Crystal & Space group & Case & Method & Remark & Result \\
\hline
inverse perovskite Sc$_3$AlC & - & - & PBEsol & - & net moment 0.00 μB/atom \\
cubic nickel diphosphide & Pa$\bar{3}$ & He interstitial & r2SCAN & in a cell of 24 atoms & binding energy of one added He atom -3.21 eV; volume that one added He atom takes up 6.7 Å³ \\